Fr2CoF6 (Fm-3m, cubic), cesium incorporated on the francium sublattice (Cs_Fr), 12.5% Cs-doped by TPSSh (remark: doubtful: the run may have ended in a false, metastable or unconverged electronic or spin state) => calculated largest energy gap near the Fermi level 2.053 eV, calculated energy gap between occupied and unoccupied states 2.053 eV, total spin magnetic moment of the cell 4 Bohr magnetons, maximum spin magnetic moment on a single atom 0.991 Bohr magnetons